Calculated properties

Crystal; Symmetry; Case; Method; Result; measured
wurtzite NiO; -; -; r2SCAN meta-GGA; heat of formation -0.86 eV/atom; NiO (α): formation enthalpy = -240.6 kJ/mol (298 K)
LiMg5Ti12O30(101) surface; Amm2, orthorhombic; -; r2SCAN meta-GGA; E_surf 1.02 J m-2; -
double perovskite Sr2YNbO6; -; -; r2SCAN meta-GGA; "modulus of rigidity (G) 78 GPa; Young modulus 198 GPa"; -
Rh6Pt3Sn(0001) surface; R-3m, rhombohedral; sites: 2; the study of adsorption in the RPA (on RPBE's orbitals and structures); RPA energy of atop CO relative to its most stable non-atop site -0.11 eV; -